DFT results

Task: estimate the ωB97M-V//ωB97X-D3(BJ) result for the gas-phase dissociative electron attachment e⁻ + ZrF2(NMe2) → ZrF2 + NMe2⁻ (remark: not checked against measurements; a ground state's spin is unsure).
Answer: thermochemical threshold energy at 0 K 3.65 eV

Task: estimate the r²SCAN-D4//ωB97X-D3(BJ) result for dissociative ionization of gas-phase TaO2Cl by electron impact to give TaOCl⁺ + O + 2e⁻ (remark: not checked against measurements).
Answer: thermochemical threshold energy at 0 K 14.95 eV